Calculated properties

## (In, Ta) co-doped SrTiO₃ perovskite (1 In and 1 Ta on Ti sites per 8 f.u.), most stable configuration found, fully relaxed, P1 symmetry, pseudocubic a ≤ b ≤ c
PBEsol on r²SCAN+rVV10 geometries results
remark: not checked against measurements; functionals give different space groups
avg. Ta Born effective charge (BEC, aa component): 7.95 e
mean Born effective charge Z*_bb of Ta: 7.96 e
average Born effective charge of Ta along the c axis: 6.40 e
avg. In Born effective charge (BEC, aa component): 4.11 e
mean Born effective charge Z*_bb of In: 4.11 e
average Born effective charge of In along the c axis: 3.96 e

## rutile TiO2 with 1 Y for Ti and 1 Ta for Ti in 16 formula units, lowest arrangement found, stress-free, space group Cm, the ideal rutile cell's axes a ≤ b
PBEsol on r²SCAN+rVV10 geometries results
remark: not checked against measurements; the rutile cell can't hold a distortion that may lower it
avg. Ta Born effective charge (BEC, aa component): 7.43 e
mean Born effective charge Z*_bb of Ta: 7.43 e
average Born effective charge of Ta along the c axis: 8.62 e
avg. O Born effective charge (BEC, aa component): -3.06 e
mean Born effective charge Z*_bb of O: -3.06 e
average Born effective charge of O along the c axis: -3.64 e

## (K, Ta) co-doped Ruddlesden-Popper Sr₃Ti₂O₇ (2 K on Sr sites and 2 Ta on Ti sites per 2 formula units), lowest arrangement found, stress-free, space group C2, the ideal Ruddlesden-Popper cell's axes a ≤ b
PBEsol on r²SCAN+rVV10 geometries results
remark: not checked against measurements
avg. Ta Born effective charge (BEC, aa component): 7.75 e
mean Born effective charge Z*_bb of Ta: 7.75 e
average Born effective charge of Ta along the c axis: 5.91 e
avg. Ti Born effective charge (BEC, aa component): 6.59 e
mean Born effective charge Z*_bb of Ti: 6.58 e
average Born effective charge of Ti along the c axis: 5.10 e

## rutile-type TiO₂ with 2 Ta on the Ti sublattice and 2 N on the O sublattice per 8-formula-unit cell, most stable ordering identified (P1), optimized at zero stress, undistorted rutile axes labeled so that a ≤ b
PBEsol on r²SCAN+rVV10 geometries results
remark: not checked against measurements
avg. Ta Born effective charge (BEC, aa component): 7.85 e
mean Born effective charge Z*_bb of Ta: 7.70 e
average Born effective charge of Ta along the c axis: 8.70 e
avg. Ti Born effective charge (BEC, aa component): 5.85 e
mean Born effective charge Z*_bb of Ti: 5.93 e
average Born effective charge of Ti along the c axis: 7.35 e

## (Sc, Ta) co-doped BaTiO₃ perovskite (1 Sc and 1 Ta on Ti sites per 8 f.u.), minimum-energy configuration among those sampled, fully optimized, Cm symmetry, a ≤ b ≤ c in pseudocubic notation
PBEsol on r²SCAN+rVV10 geometries results
remark: not checked against measurements
avg. Ta Born effective charge (BEC, aa component): 7.88 e
mean Born effective charge Z*_bb of Ta: 7.88 e
average Born effective charge of Ta along the c axis: 6.92 e
avg. Sc Born effective charge (BEC, aa component): 5.22 e
mean Born effective charge Z*_bb of Sc: 5.22 e
average Born effective charge of Sc along the c axis: 4.86 e

## anatase TiO2 with 1 Sc for Ti and 1 Ta for Ti in 8 formula units, lowest arrangement found, stress-free, space group P-42m, the ideal anatase cell's axes a ≤ b
PBEsol on r²SCAN+rVV10 geometries results
remark: not checked against measurements
avg. Ta Born effective charge (BEC, aa component): 6.07 e
mean Born effective charge Z*_bb of Ta: 6.07 e
average Born effective charge of Ta along the c axis: 6.97 e
avg. O Born effective charge (BEC, aa component): -3.13 e
mean Born effective charge Z*_bb of O: -3.13 e
average Born effective charge of O along the c axis: -2.74 e

## TiO₂:Sc,Ta (rutile, 2 Sc_Ti + 2 Ta_Ti in 8 f.u.), lowest arrangement found, stress-free, space group Imma, the ideal rutile cell's axes a ≤ b
PBEsol on r²SCAN+rVV10 geometries results
remark: not checked against measurements
avg. Ta Born effective charge (BEC, aa component): 7.58 e
mean Born effective charge Z*_bb of Ta: 7.58 e
average Born effective charge of Ta along the c axis: 7.34 e
avg. O Born effective charge (BEC, aa component): -2.87 e
mean Born effective charge Z*_bb of O: -2.87 e
average Born effective charge of O along the c axis: -3.40 e